Computed values

Q: What does r²SCAN give for Sr₃Rh₂O₆ (R3̄c, no. 167) (at T = 600 K)?
A: The cubic forces at classical thermal displacements percent of harmonic is 22, the four phonon percent of heat carrying phonons scattering is 9 and the tunnelling percent of conductivity is 23.

Q: What does r²SCAN give for CsIn3F10 (Pmma)?
A: The highest phonon frequency is 595 cm-1 and the highest longitudinal phonon frequency at gamma is 591 cm-1.

Task: estimate the r2SCAN with spin–orbit coupling result for holes in Tl₂AlF₅ (Cmcm, no. 63).
Answer: highest power factor over relaxation time (300 K) 5.9 ×10¹⁰ W/(m K² s), highest power factor over relaxation time (600 K) 15 ×10¹⁰ W/(m K² s) and highest power factor over relaxation time (900 K) 25 ×10¹⁰ W/(m K² s)

Task: estimate the HSE06 with spin–orbit coupling result for electrons in Ag8SF6 (R-3).
Answer: Seebeck coefficient at 300 K (doping 1e+18 per cm³) -375 μV/K, Seebeck coefficient at 300 K (doping 1e+19 per cm³) -187 μV/K and Seebeck coefficient at 300 K (doping 1e+20 per cm³) -56 μV/K

Task: estimate the r²SCAN result for SbPS (P1).
Answer: refractive indices for light polarised (at θ = 63° from z and φ = 64° from x) 2.901, refractive indices for light polarised (at θ = 55° from z and φ = 175° from x) 3.101 and refractive indices for light polarised (at θ = 47° from z and φ = −55° from x) 3.256

Task: estimate the r²SCAN result for Gd5As2O10I (C2/m) (at 300 K).
Answer: median speed (heat carriers along the worst direction) 1.5 km/s and median lifetime (heat carriers along the worst direction) 8.4 ps

Q: What does r²SCAN give for CsP₄N₇ (Pnma, no. 62)?
A: The electronic permittivity is 4.10, the ionic permittivity is 4.20, the refractive index is 2.02, the birefringence is 0.028, the reflectance below the gap is 0.115 and the electronic polarisability is 17.9 Å³ per formula unit.

Task: estimate the r²SCAN result for Cr₃RhN (Pm3̄m, no. 221).
Answer: mean on site force constant (Cr) 182 N/m, mean on site force constant (Rh) 99 N/m and mean on site force constant (N) 331 N/m

Q: What does HSE06 with spin–orbit coupling give for holes in NaCa₄(BO₃)₃ (Ama2, no. 40) (remark: The holes are so heavy that they may hop rather than move in bands, which the calculation assumes)?
A: The highest power factor over relaxation time (300 K) is 6.5 ×10¹⁰ W/(m K² s), the highest power factor over relaxation time (600 K) is 5.1 ×10¹⁰ W/(m K² s) and the highest power factor over relaxation time (900 K) is 4.1 ×10¹⁰ W/(m K² s).

Q: What does r²SCAN give for La₄NS₃Cl₃ (P6₃mc, no. 186)?
A: The largest longitudinal e is 0.34 C/m², the largest longitudinal d is 4.3 pC/N, the largest shear d is 8.2 pC/N, the size of hydrostatic d is 0.4 pC/N, the largest longitudinal g is 25.3 mV m/N and the largest thickness coupling k2 is 0.6 %.

Task: estimate the r2SCAN with spin–orbit coupling result for holes in La₃PtGa₅O₁₄ (P321, no. 150) (remark: The holes are so heavy that they may hop rather than move in bands, which the calculation assumes).
Answer: Seebeck coefficient at 300 K (doping 1e+18 per cm³) 741 μV/K, Seebeck coefficient at 300 K (doping 1e+19 per cm³) 542 μV/K, Seebeck coefficient at 300 K (doping 1e+20 per cm³) 343 μV/K and Seebeck coefficient at 300 K (doping 1e+21 per cm³) 138 μV/K

Task: estimate the r²SCAN result for ZnAlON (Pmc2₁, no. 26).
Answer: elastic constant (C11) 298 GPa, elastic constant (C12) 126 GPa, elastic constant (C13) 99.4 GPa, elastic constant (C22) 265 GPa, elastic constant (C23) 84.7 GPa and elastic constant (C33) 287 GPa